{"compound": "bilayer of GaSe-type In2SSe (S-In-In-Se from the bottom) on InSe sliding from AbbA BccB to AbbA CaaC stacking", "system": "sites labeled bottom to top, uppercase for anions and lowercase for cations, strained to the same lattice parameter", "method": "optB86b-vdW", "remark": "not checked against measurements; sensitive to the choice of valence shells", "interlayer binding energy (in AbbA BccB stacking) [meV/Å²]": 18.91, "sliding barrier (out of AbbA BccB stacking) [meV per unit cell]": 21.94, "sliding barrier per area (out of AbbA BccB stacking) [meV/Å²]": 1.597, "sliding barrier (out of AbbA CaaC stacking) [meV per unit cell]": 20.01, "peak interlayer shear stress (out of AbbA BccB stacking) [MPa]": 348}
{"compound": "monolayer HfSe2 on a polar monolayer of α-In2Se3-type In2S3", "system": "1×1 on 1×1 cells, the polar layer strained to fit, the polar layer's dipole towards HfSe2, which lies on its fourfold side", "method": "r2SCAN+rVV10", "remark": "not checked against measurements", "binding energy per area between adjacent layers [meV Å⁻²]": 16.59, "vertical distance between the nearest atomic planes of adjacent layers [Å]": 3.070, "interlayer electron transfer (polar layer → HfSe2) [×10¹² cm⁻²]": -0.38}
{"compound": "5-layer stack of MoS2 in AbA BcB CaC AbA CaC stacking", "system": "stacking notation starts at the bottom, capitals mark anions", "method": "DFT-LDA", "remark": "not checked against measurements; the LDA lacks long-range dispersion", "Eb per interface [meV Å⁻²]": 12.60}
{"compound": "antiparallel bilayer SnS2 sliding from AbC AcB to AbC BaC stacking", "system": "biaxially strained by -2%, stacking written from the bottom layer up, anion sites capitalized", "method": "DFT-LDA", "remark": "not checked against measurements; the LDA lacks long-range dispersion", "binding energy per area between adjacent layers [meV Å⁻²]": 10.48}
{"compound": "a 4-layer stack of H-MoTe2 in AbA CaC AcA CaC stacking", "system": "sites lettered from the bottom, anions in capitals", "method": "DFT-LDA", "remark": "not checked against measurements; the LDA lacks long-range dispersion", "Eb per interface [meV Å⁻²]": 14.90}
{"compound": "BN monolayer on a polar CuInP2Se6 monolayer", "system": "(√7×√7)R19° on (1×1), polar layer strained to fit, with BN on its Cu-free face and its dipole pointing away from that face", "method": "rev-vdW-DF2", "remark": "not checked against measurements", "binding energy per area between adjacent layers [meV Å⁻²]": 15.07, "vertical distance between the nearest atomic planes of adjacent layers [Å]": 3.450, "electrostatic potential difference (top vacuum minus bottom vacuum) [V]": -0.146}
{"compound": "Bi2Se3 monolayer on a polar α-In2Se3 monolayer", "system": "1×1 on 1×1 unit cells, mismatch taken up by the polar layer, its dipole directed away from Bi2Se3, which is on the side with sixfold coordination", "method": "r2SCAN+rVV10", "remark": "not checked against measurements", "binding energy per area between adjacent layers [meV Å⁻²]": 17.50, "vertical distance between the nearest atomic planes of adjacent layers [Å]": 2.880, "interlayer electron transfer (polar layer → Bi2Se3) [×10¹² cm⁻²]": -1.97}
{"compound": "a bilayer of α-In2Se3-type In2S3 (fourfold side down) on α-In2Se3-type In2S3 (fourfold side up) sliding from AcBbA BaAcB to AcBbA CbBaC stacking", "system": "sites lettered from the bottom, anions in capitals", "method": "rev-vdW-DF2", "remark": "not checked against measurements; a layer's own planes slip at some shifts, so it may keep its form only by symmetry; sensitive to the choice of valence shells", "interlayer binding energy (in AcBbA CbBaC stacking) [meV/Å²]": 15.73, "peak interlayer shear stress (out of AcBbA CbBaC stacking) [MPa]": 355}
{"compound": "a parallel bilayer of WS2 sliding from AbA BcB to AbA CaC stacking", "system": "at -2% biaxial strain, sites lettered from the bottom, anions in capitals", "method": "optB86b-vdW", "remark": "not checked against measurements; sensitive to the choice of valence shells", "binding energy per area between adjacent layers [meV Å⁻²]": 25.15, "E_barrier for interlayer sliding [meV per unit cell]": 13.36, "sliding energy barrier per unit area [meV Å⁻²]": 1.600, "interlayer shear strength [MPa]": 451}
{"compound": "a 4-layer stack of WSe2 in AbA BaB AcA CaC stacking", "system": "sites lettered from the bottom, anions in capitals", "method": "DFT-LDA", "remark": "not checked against measurements; the LDA lacks long-range dispersion", "Eb per interface [meV Å⁻²]": 13.11}
{"compound": "an antiparallel bilayer of ZrS2 on H-MoTe2 sliding from AbA BaC to AbA CbA stacking", "system": "sites lettered from the bottom, anions in capitals, strained to a common lattice", "method": "DFT-LDA", "remark": "not checked against measurements; rough, as the gap is nearly or fully closed; the LDA lacks long-range dispersion", "interlayer binding energy (in AbA CbA stacking) [meV/Å²]": 16.66}
{"compound": "5-layer stack of BN in Ab Ca Ac Ca Ac stacking", "system": "stacking notation starts at the bottom, capitals mark anions", "method": "DFT-LDA", "remark": "not checked against measurements; the LDA lacks long-range dispersion", "Eb per interface [meV Å⁻²]": 10.12}